First-principles data

| compound | space group | method | remark | result |
|---|---|---|---|---|
| In3Al2P4As | R3m | AM05 | - | direction-averaged hole mass mh (harmonic mean) 0.213 m0 |
| KCs2P | Fm-3m | PBEsol | - | direction-averaged hole mass mh (harmonic mean) 0.843 m0; second-order elastic constant C11 12.51 GPa; second-order elastic constant C12 14.24 GPa; second-order elastic constant C44 12.92 GPa |
| Pb4CdS3Se2 | I4mm | TASK | - | direction-averaged hole mass mh (harmonic mean) 0.290 m0 |
| BaSrBiInS5 | Cmc2_1 | PBEsol | - | direction-averaged hole mass mh (harmonic mean) 0.772 m0; Voigt–Reuss–Hill shear modulus 22.83 GPa; polycrystalline Young's modulus (Hill) 58.71 GPa; largest normal-mode wavenumber at the simulation cell's Brillouin-zone center 343.1 cm⁻¹; formation energy referenced to the Cmc21 phases of Ba2BiInS5 and Sr2BiInS5 1.099 meV/atom; Poisson's ratio from the Hill-averaged bulk and shear moduli 0.286 |
| NaCa2InCl6 | R3 | PBEsol | - | direction-averaged hole mass mh (harmonic mean) 2.974 m0; Voigt–Reuss–Hill shear modulus 9.05 GPa; polycrystalline Young's modulus (Hill) 24.35 GPa; second-order elastic constant C11 40.04 GPa; second-order elastic constant C12 23.66 GPa |
| Rb2P2SO5 | Imm2 | r2SCAN | - | direction-averaged hole mass mh (harmonic mean) 1.854 m0 |
| AlNbO4 | Cmmm | r2SCAN+rVV10 | - | direction-averaged hole mass mh (harmonic mean) 1.629 m0 |
| InSi3C3N | Pm | LDA | - | direction-averaged hole mass mh (harmonic mean) 0.645 m0 |
| CaH4S2Br2 | C2/m | PBEsol | - | direction-averaged hole mass mh (harmonic mean) 1.258 m0 |
| Ca3BrCl5 | Amm2 | optB88-vdW | doubtful | direction-averaged hole mass mh (harmonic mean) 2.396 m0 |
| Ra2LaBiO6 | R-3 | r2SCAN | doubtful | direction-averaged hole mass mh (harmonic mean) 1.270 m0 |
| Cs2NaIrO6 | Fm-3m | TASK | doubtful | direction-averaged hole mass mh (harmonic mean) 5.831 m0 |
| CsKAg2O4 | C2 | MS2 | doubtful | direction-averaged hole mass mh (harmonic mean) 3.448 m0 |
| Cs2Rb2Li2BiSb | Pm | PBEsol | doubtful | direction-averaged hole mass mh (harmonic mean) 1.738 m0 |
| AuAlSe2 | I-42d | r2SCAN+D3(BJ)-ATM | - | direction-averaged hole mass mh (harmonic mean) 0.282 m0 |
| PbB2SnO6 | R-3 | r2SCAN+rVV10 | - | direction-averaged hole mass mh (harmonic mean) 1.875 m0 |
| Li2SnGeS4 | Cm | mBJ | - | direction-averaged hole mass mh (harmonic mean) 0.790 m0 |
| PbCd5Se6 | R3 | mBJ | - | direction-averaged hole mass mh (harmonic mean) 1.319 m0 |
| ScPS2Se2 | C2 | N12 | - | direction-averaged hole mass mh (harmonic mean) 1.350 m0 |
| Mg4SO3 | Amm2 | SCAN+rVV10 | doubtful | direction-averaged hole mass mh (harmonic mean) 0.775 m0 |
| GaAl2PSb2 | P3m1 | MVS | - | direction-averaged hole mass mh (harmonic mean) 0.252 m0 |
| Cs4Na3LiSe4 | I-42m | r2SCAN | - | direction-averaged hole mass mh (harmonic mean) 1.149 m0; largest normal-mode wavenumber at the simulation cell's Brillouin-zone center 257.2 cm⁻¹; formation energy referenced to the P4/nmm phases of CsNaSe and CsLiSe 8.960 meV/atom |
| Si5GeS12 | C2 | r2SCAN | doubtful | direction-averaged hole mass mh (harmonic mean) 2.865 m0 |
| BeCd2Zn5S8 | R3m | PBEsol | - | direction-averaged hole mass mh (harmonic mean) 0.495 m0; Voigt–Reuss–Hill shear modulus 29.19 GPa; polycrystalline Young's modulus (Hill) 77.39 GPa; second-order elastic constant C11 114.7 GPa; second-order elastic constant C12 51.28 GPa |